orthorhombic MnCoB (manganese cobalt boride) (Fmmm, #69) by r²SCAN -> lightness in the CIE L*a*b* color space 77, a* 2, colour coordinate b* -2, C* (CIELAB color) 3
hexagonal intermetallic La6RuGa2 (P-62m, #189) by r²SCAN -> lightness in the CIE L*a*b* color space 81, a* 0.00, colour coordinate b* -2, C* (CIELAB color) 2
cubic intermetallic Ti2MoIr (Fm-3m, #225) by r²SCAN -> lightness in the CIE L*a*b* color space 81, a* 1, colour coordinate b* 2, C* (CIELAB color) 3
tetragonal intermetallic Fe4Rh (I4/m, #87) by r²SCAN -> lightness in the CIE L*a*b* color space 79, a* 1, colour coordinate b* 3, C* (CIELAB color) 3
hexagonal intermetallic CaRhSn (P-62m, #189) by r²SCAN -> lightness in the CIE L*a*b* color space 80, a* 3, colour coordinate b* 5, C* (CIELAB color) 6
trigonal intermetallic LaSc3Cu8 (P3m1, #156) by r²SCAN -> lightness in the CIE L*a*b* color space 80, a* 0.00, colour coordinate b* 10, C* (CIELAB color) 10
orthorhombic ScNiB2 (scandium nickel boride) (Pnma, #62) by r²SCAN -> lightness in the CIE L*a*b* color space 80, a* 1, colour coordinate b* 11, C* (CIELAB color) 11
rhombohedral intermetallic Sr2Ag12Ga5 (R-3m, #166) by r²SCAN -> lightness in the CIE L*a*b* color space 89, a* -1, colour coordinate b* 8, C* (CIELAB color) 8